Computed values

crystal; symmetry; system; lab value; method; remark; result
InRu2Nb; No. 225; -; -; rSCAN; -; density of states within about 0.2 eV of the Fermi energy 0.100 states/eV per atom
Al2InGaTe2SeS; Cm; -; -; r2SCAN+D3(BJ); -; "theoretical density 4.347 g/cm³; mean NN distance 2.481 Å; unit cell dimension a 17.64 Å; b 3.918 Å; unit-cell parameter c 6.793 Å; lattice angle β of the conventional cell 100.2 °"
RuCrZrTa; No. 99; -; -; DFT (r2SCAN); -; "density of states within about 0.2 eV of the Fermi energy 0.529 states/eV per atom; average vF 4.441 10⁵ m/s; spin polarisation near the Fermi level -57.15 %; maximum site-projected spin moment 1.315 μ_B"
Y3Ag2In; P4/mmm; -; -; PET-OMAD-S (machine-learned potential); -; "elastic stiffness coefficient c44 38.28 GPa; VRH Poisson's ratio 0.326; longitudinal wave velocity of the polycrystalline aggregate 3.784 km s⁻¹; polycrystalline transverse sound velocity 1.922 km s⁻¹; elastic Debye temperature θD 222.8 K"
AgK2Sb; No. 63; ε = -2.25% along [100], all other strain components zero; -; DFT (PBEsol); doubtful; εs 11.8
CaBa2Cl6; No. 189; -; -; PBE0-1/3+SOC; -; calculated band-gap energy 6.79 eV
V2CaO6; No. 12; (001) biaxial strain, ε = -1.5%; unstrained V2CaO6 (C2/m): static permittivity = 10.2 (ceramic, microwave frequency); DFT (PBEsol); -; εs 10.4
In2ScRbCl6; No. 146; -; -; DD-r2SCANH; -; calculated band-gap energy 5.14 eV
Ga2S2Te; No. 109; (110) biaxial strain, ε = +1.5%; -; DFT (r2SCAN); -; εzz (z normal to the (110) plane) -0.993 %
Mg6SSe5; No. 12; -; -; DFT (LDA); -; enthalpy of formation -1.34 eV atom⁻¹
HfZnCu2S4; No. 121; (001) biaxial strain, ε = +0.8%; -; DFT (r2SCAN); -; "lowest Γ-point phonon frequency excluding acoustic modes (imaginary reported as negative) 66.89 cm^-1; mean electronic dielectric constant ε∞ 7.459; directionally averaged long-wavelength refractive index 2.731"
Li2SiSSe2; No. 44; at the lattice parameters of Li2GeSSe2; -; LC-ωPBE; without LO-TO splitting; highest-frequency Γ mode without LO–TO splitting 519 cm^-1